Simulation summary

According to ωB97M-V//ωB97X-D3(BJ), the gas-phase dissociation Ir(Me-amd)(cod)⁺ → Ir(Me-amd)⁺ + cod (Me-amd: N,N'-dimethylacetamidinato, cod: 1,5-cyclooctadiene) (remark: not checked against measurements) has an energy of dissociation at 0 K of 4.52 eV.

At the ωB97M-V//ωB97X-D3(BJ) level, the gas-phase dissociation Ru(cod)(CO)⁻ → Ru(cod)⁻ + CO (cod: 1,5-cyclooctadiene) (remark: not checked against measurements) shows an energy of dissociation at 0 K of 2.29 eV.

At the ωB97M-V//ωB97X-D3(BJ) level, the gas-phase dissociation Ru(CO)3(thf)⁺ → Ru(CO)2(thf)⁺ + CO (thf: tetrahydrofuran) (remark: not checked against measurements; far from the other functionals) shows an energy of dissociation at 0 K of 1.38 eV.

According to ωB97M-V//ωB97X-D3(BJ), the gas-phase dissociation Si(NMe2)3(OMe)⁺ → Si(NMe2)2(OMe)⁺ + NMe2 (remark: not checked against measurements) has an energy of dissociation at 0 K of 2.25 eV.

According to ωB97M-V//ωB97X-D3(BJ), the gas-phase dissociation PdOCl⁻ → PdO⁻ + Cl (remark: not checked against measurements) has an energy of dissociation at 0 K of 4.75 eV.

According to ωB97M-V//ωB97X-D3(BJ), gas-phase fragmentation of the PbH2⁻ anion to H⁻ and neutral PbH (remark: not checked against measurements) has an energy of dissociation at 0 K of 2.39 eV.

At the ωB97M-V//ωB97X-D3(BJ) level, the gas-phase dissociation MgI(OH)⁺ → Mg(OH) + I⁺ (remark: not checked against measurements) shows an energy of dissociation at 0 K of 4.34 eV.

At the ωB97M-V//ωB97X-D3(BJ) level, the gas-phase dissociation GaCl(PH3)⁺ → GaCl + PH3⁺ (remark: not checked against measurements) shows an energy of dissociation at 0 K of 1.59 eV.